Simulation summary

Compound	Symmetry	Method	Remark	Result
rhombohedral NaLaZr2O6	R3	SevenNet-0+D3(BJ) (machine-learned potential)	-	shear modulus (Hill average) 60.29 GPa; Young's modulus (Hill average) 156.8 GPa; elastic constant C11 242.7 GPa; elastic constant C12 110.8 GPa; elastic constant C13 84.62 GPa; elastic constant C33 165.6 GPa
Rh4NiPtAl6	C2/m	MACE-MPA-0 (machine-learned potential)	-	shear modulus (Hill average) 73.70 GPa; Young's modulus (Hill average) 196.0 GPa; Poisson's ratio (Hill average) 0.330; longitudinal speed of sound in a polycrystal 5.847 km/s; transverse speed of sound in a polycrystal 2.948 km/s; elastic Debye temperature 413.3 K
orthorhombic CaMg2CrSe4	Fmmm	MACE-MPA-0 (machine-learned potential)	not the ground state	shear modulus (Hill average) 36.18 GPa; Young's modulus (Hill average) 90.43 GPa; highest zone-centre vibration of the computed cell 271.2 cm⁻¹; Poisson's ratio (Hill average) 0.250; longitudinal speed of sound in a polycrystal 5.001 km/s; transverse speed of sound in a polycrystal 2.888 km/s
Au7Ni2In2	Immm	MACE-MPA-0 (machine-learned potential)	-	shear modulus (Hill average) 22.54 GPa; Young's modulus (Hill average) 63.35 GPa; Poisson's ratio (Hill average) 0.406; longitudinal speed of sound in a polycrystal 3.144 km/s; transverse speed of sound in a polycrystal 1.253 km/s; elastic Debye temperature 160.8 K